Calculated properties

## an adlayer of CH3C on Mo(111), 1.2 nm² cell
rev-vdW-DF2 results
mean formation energy per adsorbate at 0.8 per nm², against CH₄(g) and H₂(g): 1.10 eV
mean formation energy per adsorbate at 1.7 per nm², against CH₄(g) and H₂(g): 0.94 eV
mean formation energy per adsorbate at 3.3 per nm², against CH₄(g) and H₂(g): 0.93 eV
mean formation energy per adsorbate at 4.2 per nm², against CH₄(g) and H₂(g): 0.93 eV
mean formation energy per adsorbate at 5.8 per nm², against CH₄(g) and H₂(g): 0.95 eV
mean formation energy per adsorbate at 6.7 per nm², against CH₄(g) and H₂(g): 1.13 eV

## Me-amd/Ni(111) adlayer system, 0.85 nm² cell, Me-amd: N,N'-dimethylacetamidinate
optB88-vdW//rev-vdW-DF2 results
remark: not checked against measurements; at best metastable in rev-vdW-DF2; a forced packing, past saturation
Ē_f per adsorbate (θ = 4.7 nm⁻², zero of energy: CH₄(g), NH₃(g), H₂(g)): 4.40 eV

## adlayer of N(CH₃)₂ on the Si termination of Mo₃Si(110), periodic surface cell of 1.35 square nanometres
optB88-vdW//rev-vdW-DF2 results
remark: not checked against measurements
Ē_f per adsorbate (θ = 5.2 nm⁻², zero of energy: CH₄(g), NH₃(g), H₂(g)): 1.28 eV
Ē_f per adsorbate (θ = 5.9 nm⁻², zero of energy: CH₄(g), NH₃(g), H₂(g)): 1.48 eV

## an adlayer of N(CH3)2 on Hf/N-terminated HfN(100), 1.03 nm² cell
rev-vdW-DF2 results
remark: not checked against measurements; a forced packing, past saturation; the program warned about an electronic state
Ē_f per adsorbate (θ = 6.8 nm⁻², zero of energy: CH₄(g), NH₃(g), H₂(g)): 1.44 eV
Ē_f per adsorbate (θ = 7.8 nm⁻², zero of energy: CH₄(g), NH₃(g), H₂(g)): 2.21 eV

## Me-amd/Co(0001) adlayer system, 1.33 nm² cell, Me-amd: N,N'-dimethylacetamidinate
rev-vdW-DF2 results
remark: not checked against measurements
Ē_f per adsorbate (θ = 0.8 nm⁻², zero of energy: CH₄(g), NH₃(g), H₂(g)): 3.11 eV
Ē_f per adsorbate (θ = 1.5 nm⁻², zero of energy: CH₄(g), NH₃(g), H₂(g)): 3.19 eV
Ē_f per adsorbate (θ = 2.3 nm⁻², zero of energy: CH₄(g), NH₃(g), H₂(g)): 3.25 eV
Ē_f per adsorbate (θ = 3.0 nm⁻², zero of energy: CH₄(g), NH₃(g), H₂(g)): 3.27 eV
Ē_f per adsorbate (θ = 3.8 nm⁻², zero of energy: CH₄(g), NH₃(g), H₂(g)): 3.52 eV

## tungsten adatom layer on the silicon-terminated (112) surface of the tetragonal polymorph of WSi₂, periodic surface cell of 1.24 square nanometres
RPBE//rev-vdW-DF2 results
remark: not checked against measurements; the surface itself rearranges; lies above a mixture of thinner and denser layers in rev-vdW-DF2; may be far too high, as forms that rebuild the surface were set aside
mean formation energy per adsorbate at 9.6 per nm², against W(s): 0.93 eV

## OH adlayer on the Si-terminated C54 TiSi₂(111) surface, periodic surface cell of 1.36 square nanometres
optB88-vdW//rev-vdW-DF2 results
remark: not checked against measurements; the surface itself rearranges; at best metastable in rev-vdW-DF2; lies above a mixture of thinner and denser layers in rev-vdW-DF2; may be far too high, as forms that rebuild the surface were set aside
mean formation energy per adsorbate at 16.1 per nm², against H₂O(g) and H₂(g): -1.03 eV

## an adlayer of SiCl on Ru(0001), 1.02 nm² cell
r²SCAN+rVV10//rev-vdW-DF2 results
remark: at best metastable in rev-vdW-DF2
Ē_f per adsorbate (θ = 12.8 nm⁻², zero of energy: SiH₄(g), HCl(g), H₂(g)): -1.89 eV

## layer of adsorbed cyclopentadienyl (Cp) on the Si-terminated (111) surface of NiSi₂, periodic surface cell of 1.54 square nanometres
optB88-vdW//rev-vdW-DF2 results
remark: not checked against measurements; a forced packing, past saturation
mean formation energy per adsorbate at 5.9 per nm², against CH₄(g) and H₂(g): 6.15 eV

## an adlayer of Cp on Si-terminated HfSi(210) (axes b < c < a), 2.14 nm² cell
RPBE//rev-vdW-DF2 results
remark: not checked against measurements; at best metastable in rev-vdW-DF2; a forced packing, past saturation; lies above a mixture of thinner and denser layers in rev-vdW-DF2
mean formation energy per adsorbate at 4.2 per nm², against CH₄(g) and H₂(g): 6.97 eV

## I adlayer on CsCl-type RuSi (110) with a mixed Ru–Si termination, periodic surface cell of 0.97 square nanometres
RPBE//rev-vdW-DF2 results
remark: not checked against measurements
average formation energy per adsorbate at a coverage of 7.2 nm⁻², relative to gas-phase I2: -0.57 eV
average formation energy per adsorbate at a coverage of 8.2 nm⁻², relative to gas-phase I2: -0.35 eV

## adlayer of MoCp on Si-terminated tetragonal MoSi2(112), periodic surface cell of 1.24 square nanometres
r²SCAN+rVV10//rev-vdW-DF2 results
remark: not checked against measurements; a forced packing, past saturation
average formation energy per adsorbate at a coverage of 4.8 nm⁻², relative to bulk Mo and gas-phase CH₄ and H₂: 5.21 eV